Simulation summary

| crystal | case | functional | N–N distance at the transition state (breaking bond) [Å] | imaginary frequency of the transition state (magnitude, rigid slab) [cm^-1] | net charge on the adsorbate at the saddle point (Bader partitioning) [e] | ZPVE correction to the forward barrier height [eV] |
|---|---|---|---|---|---|---|
| the reaction N2O* → NO* + N* on Ru(0001) precovered with 1.3 PhEt per nm² | 1.59 nm² cell, PhEt: ethylbenzene | rev-vdW-DF2 | 1.67 | 331 | -1.29 | -0.02 |